Calculated properties

crystal, case, method, result
gaseous Cu(C15H21N2)2 (C15H21N2 has SMILES CN=C(C=C(C)[N-]CC(C)C)c1ccccc1), "from the crystal with space group C2/c, 2 formula units per primitive cell", r2SCAN on an unrelaxed geometry taken from a crystal, energy of the S = 3/2 state relative to the S = 1/2 state 219 kJ/mol
gaseous Mn(C14H23)2 (C14H23 has SMILES CC(C)c1cc(C(C)C)c(C(C)C)[cH-]1), "from the crystal with space group P-1, 1 formula unit per primitive cell", r2SCAN on an unrelaxed geometry taken from a crystal, energy of the S = 3/2 state relative to the S = 1/2 state 103 kJ/mol; energy of the S = 5/2 state relative to the S = 1/2 state 170 kJ/mol
gaseous Ru(C9H15O2)3 (C9H15O2 has SMILES CCCCC(C(C)=O)=C(C)[O-]), "from the crystal with space group P-1, 2 formula units per primitive cell, hypothetical packing copied from the Co analogue", r2SCAN on an unrelaxed geometry taken from a crystal, energy of the S = 3/2 state relative to the S = 1/2 state 179 kJ/mol
gaseous Cu(C5H2F7N2)2 (C5H2F7N2 has SMILES N=C(C(F)=C([NH-])C(F)(F)F)C(F)(F)F), "from the crystal with space group P-1, 4 formula units per primitive cell", r2SCAN on an unrelaxed geometry taken from a crystal, energy of the S = 3/2 state relative to the S = 1/2 state 187 kJ/mol